## Si<sub>0.5</sub>Ge<sub>0.5</sub>(100)-(2×1) slab with every dimer atom bonded to a single H, etch step (*Ge)(*GeH)(*Si)SiH + HF(g) → (*Ge)(*Si)SiHF + *GeH2 (HF breaking the Si-Ge dimer bond), 1.22 nm² cell, Si site starting with bonds of 1.49 Å to H, 2.36 Å to another Si, and 2.40 and 2.45 Å to Ge
HSE06-D3(BJ)//r²SCAN+rVV10 results
remark: not checked against measurements; one random arrangement of the alloy
adsorption energy before reaction (negative if bound): -0.19 eV
product energy with respect to the separated reactants: -1.03 eV